r2SCAN+rVV10 gives RuCp2 adsorbed on α-cristobalite SiO2(101) with 4.9 F per nm² (molecular adsorption, coverage 0.61 nm⁻²) a distortion energy of the surface on adsorption of 0.01 eV, an energy cost of distorting the adsorbate from its free geometry to its adsorbed geometry of 0.00 eV, an interaction energy of adsorbate and substrate frozen in their adsorbed geometries of -0.48 eV and a non-local van der Waals contribution to the adsorption energy of -0.36 eV.